Computed values

| Compound | Space group | Method | Bulk modulus B [GPa] |
|---|---|---|---|
| La4N2Se3 | C2/m | r2SCAN+rVV10 | 51 |